First-principles data

(Ga, Ta) co-doped BaTiO3 perovskite (1 Ga and 1 Ta on Ti sites per 8 f.u.), lowest-energy configuration found, relaxed to zero stress, space group Cm by DD-PBE0 on r²SCAN+rVV10 geometries (remark: not checked against measurements) -> calculated energy gap 3.61 eV
layered hexagonal AlN co-doped with 8.33 cat% Ca and 8.33 cat% Zr, held flat, in-plane lattice fixed to that of wurtzite (0001) at -2% biaxial strain, one Al40Ca4Zr4N48 special quasirandom structure by PBEsol (remark: the same calculation in HSE06 missed its lab check) -> calculated energy gap (counting any defect levels) 1.69 eV
antipolar orthorhombic (Pbca) Hf0.5Zr0.5O2 with La on 12.5% of the cation sites and compensating vacancies on 3.12% of the O sites, clamped to the polar phase's (111) plane at +2% biaxial strain, in its own lowest orientation, one quasi-random Hf14Zr14La4O62 cell by HSE06 on r²SCAN+rVV10 geometries (remark: not checked against measurements) -> calculated energy gap (counting any defect levels) 5.34 eV
N-doped monoclinic Hf0.5Zr0.5O2 (P21/c) with N on 3.12% of anion sites and charge-compensating vacancies on 1.56% of O sites, on a (111) polar-phase template at -2% epitaxial strain, in its own energetically favored orientation, one Hf16Zr16O61N2 quasirandom configuration by r2SCAN (remark: not checked against measurements; the monoclinic phase is strongly distorted) -> calculated energy gap (counting any defect levels) 3.86 eV
Li/Hf co-doped rocksalt GaN with 8.33% Li and 16.7% Hf on the cation sites, unstressed, disorder represented by a single Ga36Hf8Li4N48 quasirandom cell by HSE06 on r²SCAN+rVV10 geometries (remark: this method missed its lab check) -> calculated energy gap (counting any defect levels) 2.70 eV
polar orthorhombic (Pca21) Hf0.5Zr0.5O2 with Ba on 3.12% of the cation sites and Ta on 6.25% of the cation sites, stress-free, one quasi-random Zr15Hf14Ta2BaO64 cell by r2SCAN (remark: not checked against measurements) -> calculated energy gap (counting any defect levels) 3.89 eV
non-polar orthorhombic (Pbcn) HfO2 with Tb on 6.25% of the cation sites and compensating vacancies on 1.56% of the O sites, stress-free, one quasi-random Hf30Tb2O63 cell by r2SCAN (remark: not checked against measurements; 4f levels left out) -> calculated energy gap (counting any defect levels) 3.87 eV
(Ca, Sn)-codoped w-AlN with Ca on 25% and Sn on 25% of cation sites, unstressed, disorder represented by a single Al24Ca12Sn12N48 quasirandom cell by r2SCAN (remark: the same calculation in HSE06 missed its lab check) -> calculated energy gap (counting any defect levels) 0.72 eV
layered hexagonal (held flat) AlN with Li on 8.33% of the cation sites and Hf on 16.7% of the cation sites, stress-free, one quasi-random Al36Hf8Li4N48 cell by HSE06 on r²SCAN+rVV10 geometries (remark: this method missed its lab check) -> calculated energy gap (counting any defect levels) 2.62 eV
layered hexagonal (held flat) ZnS with Mg on 41.7% of the cation sites, stress-free, one quasi-random Zn28Mg20S48 cell by HSE06 on r²SCAN+rVV10 geometries (remark: this method missed its lab check) -> calculated energy gap (counting any defect levels) 2.81 eV
rocksalt-structured GaN with substitutional Fe at a cation fraction of 4.17%, unstressed, disorder represented by a single Ga46Fe2N48 quasirandom cell by PBEsol (remark: the same calculation in HSE06 missed its lab check; a structure wasn't relaxed in its final electronic state) -> calculated energy gap (counting any defect levels) 0.00 eV
zinc blende Al0.67Sc0.33N with Si on 8.33% of the cation sites and C on 8.33% of the anion sites, stress-free, one quasi-random Al28Sc16Si4C4N44 cell by r²SCAN+rVV10 (remark: the same calculation in HSE06 missed its lab check) -> calculated energy gap (counting any defect levels) 2.06 eV
rock salt GaN with Be on 8.33% of the cation sites and Si on 8.33% of the cation sites, stress-free, one quasi-random Ga40Be4Si4N48 cell by HSE06 on r²SCAN+rVV10 geometries (remark: this method missed its lab check) -> calculated energy gap (counting any defect levels) 2.30 eV
perovskite CaTiO3 with 4 K for Ca and 4 Ta for Ti per 8 formula units, stress-free P1 structure, one SQS configuration by HSE06 on r²SCAN+rVV10 geometries (remark: not checked against measurements) -> calculated energy gap 3.71 eV
layered hexagonal AlN co-doped with 25 cat% Be and 25 cat% Ge, held flat, unstressed, disorder represented by a single Al24Be12Ge12N48 quasirandom cell by HSE06 on r²SCAN+rVV10 geometries (remark: this method missed its lab check) -> calculated energy gap (counting any defect levels) 2.31 eV
zb-GaN:Sr,Sn with Sr on 12.5% and Sn on 12.5% of cation sites, unstressed, disorder represented by a single Ga36Sr6Sn6N48 quasirandom cell by HSE06 on r²SCAN+rVV10 geometries (remark: this method missed its lab check) -> calculated energy gap (counting any defect levels) 1.52 eV
hexagonal wurtzite Al0.67Sc0.33N with 2.08% anion-site P doping, unstressed, disorder represented by a single Al32Sc16PN47 quasirandom cell by HSE06 on r²SCAN+rVV10 geometries (remark: this method missed its lab check) -> calculated energy gap (counting any defect levels) 3.85 eV
(Al, Ta) co-doped BaZrO3 perovskite (1 Al and 1 Ta on Zr sites per 8 f.u.), lowest arrangement found, stress-free, space group Pm-3m by DD-PBE0 on r²SCAN+rVV10 geometries (remark: not checked against measurements) -> calculated energy gap 4.62 eV
8-formula-unit perovskite BaZrO3 cell containing 2 N in place of O and 1 vacant O site, cell relaxed to zero stress, most favorable configuration found, in space group Pm by r²SCAN+rVV10 (remark: not checked against measurements) -> calculated energy gap 2.35 eV
(Y, P):Hf0.5Zr0.5O2, antipolar orthorhombic Pbca, Y/(all cations) = 6.25%, P/(all cations) = 6.25%, unstressed, disorder represented by a single Hf14Zr14Y2P2O64 quasirandom cell by HSE06 on r²SCAN+rVV10 geometries (remark: not checked against measurements) -> calculated energy gap (counting any defect levels) 5.14 eV
anatase-type TiO2–GeO2 superlattice with (001) stacking, alternating 2 and 1 cation layers, stress-free, space group C2/c by r²SCAN+rVV10 (remark: not checked against measurements) -> calculated energy gap 2.59 eV
ZrO2 (polar orthorhombic, No. 29) doped with Sc and V on 3.12% and 3.12% of the cation sites respectively, no applied stress, one quasirandom Zr30ScVO64 supercell, single-domain homogeneous reversal, Pbcm-mediated, O crossing from one side of the cation planes to the other by HSE06 on r²SCAN+rVV10 geometries -> calculated energy gap (at the transition state) 3.18 eV
layered hexagonal (held flat) Zn0.67Mg0.33O with Ce on 2.08% of the cation sites and compensating vacancies on 2.08% of the cation sites, stress-free, one quasi-random Zn30Mg16CeO48 cell by LDA (remark: the same calculation in HSE06 missed its lab check) -> calculated energy gap (counting any defect levels) 1.30 eV
an SnS-type monolayer of SiGeTe2 (Si and Te above, Ge and Te below), relaxed from a polar start by HSE06 on r²SCAN+rVV10 geometries (remark: not checked against measurements; another form is lower than the polar one) -> calculated energy gap 0.90 eV